Simulation summary

According to rSCAN, orthorhombic AgCu2O4 (Imma) (-0.5% biaxial strain in the (010) plane) has a DOS within ~0.4 eV of EF of 0.435 states/eV per atom.

At the HSE06 level, YRu2Zn3 (P6/mmm) (remark: without LO-TO splitting) shows a highest phonon wavenumber at q = 0 (without LO–TO splitting) of 279 cm^-1.

According to vdW-DF2, monoclinic ordered ZrS1.5Se0.5 (C2/m) has a calculated minimum direct energy gap of 0.736 eV.

According to GW (G0W0 from PBEsol), cubic HfO2 (Pa-3) (on the lattice of PtO2) has an absorption edge at α = 10 μm⁻¹ of 6.920 eV, a reflectance (589 nm) of 12.82 %, an index of refraction n for 589 nm light of 2.115, an extinction coefficient k at 589 nm of 0.000, an index of refraction n for 193 nm light of 2.689 and an extinction coefficient k at 193 nm of 0.000. In the lab, unstrained HfO2 (phase not stated) shows a refractive index of 2.08 (at 480 nm).